Calculated properties

## SrFeO2 in P4/mmm
revPBE results
remark: doubtful: it includes the strain energy of another functional's geometry
formation energy: -1.7 eV per atom

## MnFeC2O6 in R32, 2/2 superlattice
CHGNet 0.3.0 (machine-learned potential) results
remark: not the ground state
Hill shear modulus: 21.85 GPa
isotropic Young's modulus in the Voigt–Reuss–Hill (VRH) scheme: 59.53 GPa
Poisson's ratio (Hill): 0.362
polycrystalline P-wave velocity: 5.263 km/s
transverse acoustic velocity vT in polycrystalline form: 2.447 km/s
Debye temperature (elastic): 374.7 K

## GeGaSbTe4, two-dimensional crystal, parallel-stacked bilayer, Te on top of Te
rVV10 results
lattice parameter along the a axis: 4.147 Å
average distance from each atom to its closest neighbor: 2.908 Å
vertical distance between the top and bottom atoms: 25.94 Å
interlayer separation d (center to center): 14.76 Å

## chalcopyrite MgGeAs2
HSEsol results
theoretical band gap Eg: 1.4 eV

## LiAg3 in P6_3/mmc
PBEsol results
formation energy: -0.1 eV per atom

## PtSSe, two-dimensional crystal, parallel-stacked bilayer, S on top of S
RPBE results
remark: doubtful
electron affinity (EA): 4.1 eV

## KTlOSe in Pmm2
PBE+D3(BJ) results
V/N: 28 Å3/atom

## ZrBr2Cl2 in P2, 2/2 superlattice
GLLB-SC results
theoretical band gap Eg: 4.9 eV

## Pb3CdTe2Se2 in P2_1/m, 2/2 superlattice
r2SCAN results
crystal density: 7.812 g/cm³
average distance from each atom to its closest neighbor: 3.016 Å
lattice parameter along the a axis: 7.698 Å
lattice parameter b: 4.413 Å
c-axis length: 14.60 Å
conventional-cell β: 100.4 deg

## WTeSe in P6_3mc
rev-vdW-DF2 results
V/N: 23 Å3/atom

## BaSrNbTiO6 in P4/mmm, 2/2 superlattice
SevenNet-0 (machine-learned potential) results
K0: 159 GPa

## cubic CsPbBr3 in Pm-3m
MS2 results
remark: doubtful: it includes the strain energy of another functional's geometry
formation energy: -1.4 eV per atom

## WTe2, two-dimensional crystal
r2SCAN results
electron affinity (EA): 3.6 eV

## CeHfO4 in P4/mmm, 1/1 superlattice
PBEsol results
V/N: 12 Å3/atom

## SnSe2, two-dimensional crystal, bilayer, parallel stacking, Se above subsurface Se
LDA results
theoretical minimum vertical band gap: 0.843 eV

## Al2TeSe, sheet
PBE+D3(BJ) results
lattice parameter along the a axis: 3.902 Å
average distance from each atom to its closest neighbor: 2.551 Å
vertical distance between the top and bottom atoms: 5.021 Å